We ran harmonic transition-state theory on RPBE//rev-vdW-DF2 on COOH(ads) → COH(ads) + O(ads) on the Rh(211) surface and found that its log10 k_f(200 °C) in s⁻¹ is -6.0, its log10 k_f(300 °C) in s⁻¹ is -2.8, its log10 k_f(400 °C) in s⁻¹ is -0.5 and its log10(k_rev/s⁻¹) at 300 °C, per site at unit coverages is -2.1.
When the reaction Mo((CH3)3CN)2(N(CH3)2)2* → Mo((CH3)3CN)(N(CH3)2)2* + (CH3)3CN* on Mo(110) precovered with 4.6 H per nm² (1.75 nm² surface supercell) is calculated with harmonic transition-state theory on RPBE//rev-vdW-DF2 (remark: may be too fast, as any rise to the separated fragments isn't counted), the log10 k_f(200 °C) in s⁻¹ is 10.0, the log10 k_f(300 °C) in s⁻¹ is 10.6, the log10 k_f(400 °C) in s⁻¹ is 11.0 and the log10(reaction probability per collision from the gas) at 300 °C, site blocking by the layer ignored is -10.3.